HSE06 hybrid DFT gives a chemically disordered alloy of Hf0.114Zr0.886S2 (P-3m1) a calculated band gap with spin-orbit coupling of 1.68 eV, a least direct gap at the points calculated of 2.41 eV and a calculated gap bowing of 0.09 eV.
HSE06 hybrid DFT predicts that a chemically disordered alloy of BaSrO (Ba fraction 0.892) (Fm-3m) has a calculated band gap with spin-orbit coupling of 3.39 eV and a calculated gap bowing of 0.64 eV.
HSE06 hybrid DFT gives a chemically disordered alloy of GaSeS (S fraction 0.75) (P63/mmc) a calculated band gap with spin-orbit coupling of 2.23 eV, a calculated least direct gap of 2.54 eV and a calculated gap bowing of -0.02 eV.
HSE06 hybrid DFT gives a random alloy of AgIn0.375Ga0.625Se2 (I-42d) a calculated band gap with spin-orbit coupling of 1.18 eV and a calculated gap bowing of 0.12 eV.
HSE06 hybrid DFT predicts that a chemically disordered alloy of Y2O2.938Se0.062 (Ia-3) has a calculated band gap with spin-orbit coupling of 4.41 eV.
HSE06 hybrid DFT predicts that a chemically disordered alloy of Cu2SiSe0.75S2.25 (Cc) has a calculated band gap with spin-orbit coupling of 2.12 eV and a calculated gap bowing of 0.34 eV.
HSE06 hybrid DFT predicts that a chemically disordered alloy of Hf0.886Zr0.114S2 (P-3m1) has a calculated band gap with spin-orbit coupling of 1.82 eV, a least direct gap at the points calculated of 2.74 eV and a calculated gap bowing of 0.15 eV.
HSE06 hybrid DFT gives a random alloy of Hf0.367Ti0.633S3 (P21/m) a calculated band gap with spin-orbit coupling of 1.35 eV, a calculated least direct gap of 1.39 eV and a calculated gap bowing of 0.23 eV.
HSE06 hybrid DFT gives a chemically disordered alloy of Cu0.333Ag2.667PSe4 (Pmn21) a calculated band gap with spin-orbit coupling of 1.43 eV.
HSE06 hybrid DFT predicts that a chemically disordered alloy of Cu0.75Ag0.25GaSe2 (I-42d) has a calculated band gap with spin-orbit coupling of 1.28 eV and a calculated gap bowing of 0.28 eV.
HSE06 hybrid DFT gives a chemically disordered alloy of Ca4BiSbO (I4/mmm) a calculated band gap with spin-orbit coupling of 1.10 eV, a calculated least direct gap of 1.78 eV, a calculated gap bowing of 0.02 eV and a bowing with spin-orbit coupling of 0.15 eV.
r2SCAN meta-GGA gives ZrNiSb (Pnma) a calculated band gap with spin-orbit coupling of 0.00 eV.
r2SCAN meta-GGA gives NbHf3C4 (R-3m) a calculated band gap with spin-orbit coupling of 0.00 eV.
HSE06 hybrid DFT predicts that a random alloy of Ca2Ga1.786Al0.214O5 (Ima2) has a calculated band gap with spin-orbit coupling of 4.19 eV and a calculated gap bowing of -0.33 eV.
HSE06 hybrid DFT predicts that a chemically disordered alloy of Cu0.25Ag0.75GaSe2 (I-42d) has a calculated band gap with spin-orbit coupling of 1.30 eV and a calculated gap bowing of 0.33 eV.
HSE06 hybrid DFT predicts that a chemically disordered alloy of Te(O0.9375S0.0625)2 (P41212) has a calculated band gap with spin-orbit coupling of 3.37 eV.
HSE06 hybrid DFT predicts that a chemically disordered alloy of HgSTe (Te fraction 0.5) (P3221) has a calculated band gap with spin-orbit coupling of 1.47 eV, a calculated least direct gap of 1.65 eV and a calculated gap bowing of 0.50 eV.
HSE06 hybrid DFT gives a chemically disordered alloy of Hf0.25Zr0.75SiO4 (I41/amd) a calculated band gap with spin-orbit coupling of 6.56 eV, a calculated least direct gap of 6.84 eV and a calculated gap bowing of 0.81 eV.
HSE06 hybrid DFT predicts that a chemically disordered alloy of Hf0.733Zr0.267S3 (P21/m) has a calculated band gap with spin-orbit coupling of 1.96 eV, a calculated least direct gap of 2.02 eV and a calculated gap bowing of 0.06 eV.
r2SCAN meta-GGA gives TaHf4C5 (R-3m) a calculated band gap with spin-orbit coupling of 0.00 eV.
HSE06 hybrid DFT gives a random alloy of ZnSi0.75Ge0.25N2 (Pna21) a calculated band gap with spin-orbit coupling of 4.57 eV, a calculated least direct gap of 4.68 eV and a calculated gap bowing of 0.19 eV.
r2SCAN+rVV10 gives IrPdTe4 (P2/m) a calculated band gap with spin-orbit coupling of 0.00 eV.
HSE06 hybrid DFT predicts that a random alloy of MgMo0.5Cr0.5O4 (C2/m) has a calculated band gap with spin-orbit coupling of 3.95 eV.
HSE06 hybrid DFT predicts that a chemically disordered alloy of (Ta0.75V0.25)2O5 (C2/c) has a calculated band gap with spin-orbit coupling of 3.39 eV.
HSE06 hybrid DFT gives a chemically disordered alloy of ZnCdTe (Zn fraction 0.25) (P63mc) a calculated band gap with spin-orbit coupling of 1.47 eV and a calculated gap bowing of 0.30 eV.
HSE06 hybrid DFT predicts that a random alloy of Ge0.633Sn0.367 (Fd-3m) has a calculated band gap with spin-orbit coupling of 0.00 eV and a calculated gap bowing of 2.02 eV.
HSE06 hybrid DFT gives a random alloy of ZrS1.487O0.513 (P-3m1) a calculated band gap with spin-orbit coupling of 2.20 eV.
HSE06 hybrid DFT gives a chemically disordered alloy of (Bi0.625As0.375)2S3 (Pnma) a calculated band gap with spin-orbit coupling of 1.74 eV and a calculated least direct gap of 2.31 eV.
HSE06 hybrid DFT gives a random alloy of Ta1.5Nb0.5O5 (C2/c) a calculated band gap with spin-orbit coupling of 4.41 eV.
HSE06 hybrid DFT gives a random alloy of Mg0.877Zn0.123O (Fm-3m) a calculated band gap with spin-orbit coupling of 5.57 eV.
HSE06 hybrid DFT gives a chemically disordered alloy of Ca(Lu0.375Al0.625)2O4 (Pnma) a calculated band gap with spin-orbit coupling of 5.58 eV, a calculated gap bowing of 2.00 eV and a bowing with spin-orbit coupling of 2.44 eV.
HSE06 hybrid DFT predicts that a random alloy of CdSe0.5Te0.5 (P63mc) has a calculated band gap with spin-orbit coupling of 1.23 eV, a calculated gap bowing of 0.69 eV and a bowing with spin-orbit coupling of 0.75 eV.